Simulation summary

- a shorted capacitor of polar (Pca21) HfO2 (001) between RuAl(110) electrodes, 8 cation planes thick, CsCl-type RuAl strained to fit the film, abrupt single-domain model, polarization counted from cubic fluorite, polarized from bottom to top, with one O moved from the film's outermost layer into the electrode at the top interface, one per 79 Å², neutral cell: LDA on r2SCAN+rVV10 geometries (remark: the same calculation in r2SCAN+rVV10 missed its lab check) film-to-electrode O transfer energy ΔE 2.05 eV
- a shorted capacitor of polar (Pca21) ZrO2 (001) between Al(110) electrodes, 8 cation planes thick, fcc Al strained to fit the film, abrupt single-domain model, polarization counted from cubic fluorite, polarized from bottom to top, with one O moved from the film's outermost layer into the electrode at the top interface, one per 80 Å², neutral cell: PBEsol on r2SCAN+rVV10 geometries (remark: the same calculation in r2SCAN+rVV10 missed its lab check; the electrode is strained by up to 6.5%; an electrode reconstructed) film-to-electrode O transfer energy ΔE 0.29 eV
- short-circuited Ag(111)/Pca2_1-Hf0.5Zr0.5O2(001)/Ag(111) heterostructure, 8 cation planes thick, ordered alloy, fcc Ag strained to fit the film, abrupt single-domain model, polarization counted from cubic fluorite, polarized from bottom to top, with one O moved from the film's outermost layer into the electrode at the top interface, one per 79 Å², neutral cell: LDA on r2SCAN+rVV10 geometries (remark: the same calculation in r2SCAN+rVV10 missed its lab check; includes a change in the film far from the defect) film-to-electrode O transfer energy ΔE 3.82 eV
- a shorted capacitor of polar (Pca21) Hf0.5Zr0.5O2 (001) between Ti(0001) electrodes, 8 cation planes thick, ordered alloy, hcp Ti strained to fit the film, abrupt single-domain model, polarization counted from cubic fluorite, polarized from bottom to top, with one O moved from the film's outermost layer into the electrode at the top interface, one per 79 Å², neutral cell: LDA on r2SCAN+rVV10 geometries (remark: the same calculation in r2SCAN+rVV10 missed its lab check; the film became distorted at an interface) film-to-electrode O transfer energy ΔE -0.94 eV
- short-circuited TiN(111)/HfO2(001)/TiN(111) capacitor with a polar Pca2_1 film and Ti-terminated electrodes, 8 cation planes thick, rock-salt TiN strained to fit the film, abrupt single-domain model, polarization counted from cubic fluorite, polarized from bottom to top, with one O moved from the film's outermost layer into the electrode at the top interface, one per 79 Å², neutral cell: RPBE on r2SCAN+rVV10 geometries (remark: the same calculation in r2SCAN+rVV10 missed its lab check; an electrode reconstructed; the defect may be spread over several sites) film-to-electrode O transfer energy ΔE 0.22 eV
- polar Pca2_1 HfO2(001) slab between two IrAl(110) electrodes held at the same potential, 8 cation planes thick, CsCl-type IrAl strained to fit the film, abrupt single-domain model, polarization counted from cubic fluorite, polarized from bottom to top, with one O moved from the film's outermost layer into the electrode at the top interface, one per 79 Å², neutral cell: LDA on r2SCAN+rVV10 geometries (remark: the same calculation in r2SCAN+rVV10 missed its lab check) film-to-electrode O transfer energy ΔE 3.48 eV
- short-circuited Au(111)/Pca2_1-Hf0.5Zr0.5O2(001)/Au(111) heterostructure, 8 cation planes thick, ordered alloy, fcc Au strained to fit the film, abrupt single-domain model, polarization counted from cubic fluorite, polarized from bottom to top, with one O moved from the film's outermost layer into the electrode at the top interface, one per 79 Å², neutral cell: r2SCAN+rVV10 (remark: this method missed its lab check; an electrode reconstructed; the defect may be spread over several sites) film-to-electrode O transfer energy ΔE 3.88 eV